Calculated properties

Within DFT-PBEsol, a neutral vacant Sn site (Va_Sn) (next to 3 Au and 3 Cu) in CoAu2CuSn4 intermetallic (space group P3m1, no. 156) (relative to the pure elements, supercell of 32 atoms) is found to have a ΔEf of 1.6 eV.